DFT results

C–O bond scission in CO* to give C* + O* on the Ru(10-15) surface precovered with 8.9 CO/nm², 1.35 nm² cell / harmonic transition-state theory on RPBE//rev-vdW-DF2 (remark: the layer rearranges into a higher form than its reference, and a lower one may exist; the search may have missed a lower arrangement of the layer) / log10 of the forward rate constant in s⁻¹ at 200 °C: 0.7 / log10 of the forward rate constant in s⁻¹ at 300 °C: 2.8 / log10 of the forward rate constant in s⁻¹ at 400 °C: 4.3 / common logarithm of the rate constant of the back reaction in s⁻¹ per site, at 300 °C and unit coverages: 2.8